Relaxed structures from a DFT study of the gas-phase ligand exchange GaH2(C2H5) + BH3 → GaH3 + BH2CH2CH3

They can include metastable forms and fragments. Learned potentials proposed many of the starting structures.

The products' complex (1 B, 2 C, 1 Ga and 10 H atoms, singlet), relaxed in ωB97X-D3(BJ):
14
pbc="F F F"
Ga -0.093 0.776 -1.97
C 0.384 -0.602 1.082
H 1.128 -0.219 1.804
H 0.353 -1.692 1.26
C -0.987 0.01 1.381
H -1.32 -0.196 2.411
H -1.761 -0.385 0.701
H -0.977 1.105 1.252
H 0.707 0.848 -3.298
H -1.48 1.381 -1.627
B 0.945 -0.353 -0.39
H 2.012 -0.79 -0.729
H 1.008 0.94 -0.613
H 0.082 -0.822 -1.263

The reactants' complex (1 B, 2 C, 1 Ga and 10 H atoms, singlet), relaxed in ωB97X-D3(BJ):
14
pbc="F F F"
Ga -0.651 -0.792 0.801
C 0.778 -1.193 -0.473
H 1.596 -1.677 0.09
H 0.4 -1.97 -1.161
C 1.297 0.02 -1.252
H 0.496 0.498 -1.838
H 1.699 0.793 -0.578
H 2.1 -0.259 -1.954
H -1.445 -1.719 1.767
H -1.77 0.433 0.132
B -1.271 1.318 0.923
H -0.743 2.145 0.234
H -0.344 0.766 1.626
H -2.142 1.637 1.684
